Calculated properties

Q: What does PBEsol+SOC give for rhombohedral Ta₂Fe₃Co [R3̄m, rhombohedral] (spins up-up-down)?
A: The electronic DOS in a window of about ±0.2 eV centered on the Fermi energy is 1.431 states/eV per atom, the largest single-site spin moment (m_max) is 0.713 Bohr magnetons, the largest absolute orbital contribution to an atom's magnetic moment is 0.033 Bohr magnetons and the energy difference E − E(ferromagnetic start) is 41.02 meV per Fe atom.

Q: What does HSE give for tetragonal CaIr₂In₇ [I4/mmm, tetragonal]?
A: The electronic DOS in a window of about ±0.2 eV centered on the Fermi energy is 0.468 states/eV per atom, the GH is 30.58 GPa, the E_VRH is 80.58 GPa, the second-order elastic constant C11 is 124.1 GPa, the second-order elastic constant C12 is 49.08 GPa and the second-order elastic constant C13 is 58.00 GPa.

Q: What does GGA-PBEsol give for tetragonal Ti₂ZnGa [P4/mmm, tetragonal] (+1.2% biaxial strain in the (001) plane)?
A: The electronic DOS in a window of about ±0.2 eV centered on the Fermi energy is 0.898 states/eV per atom, the mean magnitude of the group velocity on the Fermi surface is 2.471 10⁵ m/s, the strain energy is 1.269 meV atom⁻¹ and the average in-plane stress (tensile positive) is 1.289 GPa.

Task: estimate the N12 result for VNi5 [Cmmm].
Answer: electronic DOS in a window of about ±0.2 eV centered on the Fermi energy 1.020 states/eV per atom